## rock-salt PbSe in Fm-3m, B on Pb's site
r2SCAN+rVV10 results
nearest-neighbor B-Se distance (charge state +1): 1.96 Å
off-center displacement of B (charge state +1): 1.39 Å